formula	case	functional	remark	result
O-doped wurtzite AlN with O on 6.25% of anion sites and charge-compensating vacancies on 2.08% of cation sites	(0001)-oriented layer strained 0% along both in-plane axes, Al₄₇N₄₅O₃ cell	PBEsol	not checked against measurements	lattice constant a 3.114 Å; lattice constant c 4.972 Å
Si	C interstitial next to Sb on a lattice site, q = 0, S = 1/2, approximate Cs symmetry	DD-PBE0 on HSE06 geometries	-	net spin on all the C atoms 0.01 electrons; net spin on all the Sb atoms 0.04 electrons; net spin on all the Si atoms 0.95 electrons